First-principles data

Compound, Symmetry, System, Theory, Result
CrTlO₃, Pnma, -, r²SCAN+U+rVV10, formation energy -1.63 eV atom⁻¹
TiVO4, C2221, "(101) surface, on: cation, u: V 3.5", r²SCAN+U with 3.5 eV on V, adsorption energy E_ads of NH₃ on a surface metal or metalloid cation -1.05 eV